* an N vacancy with added H near the interface of Si3N4 on the polar faces of GaN, 3.9 Å into the GaN from interface 1, the Ga face, (0001), of GaN against Si3N4: hybrid DFT (HSE06) (remark: one site in one model; not checked against measurements) binding energy (positive if bound) relative to interstitial H 4.9 Å into the GaN (Fermi level at the CBM of GaN) 1.80 eV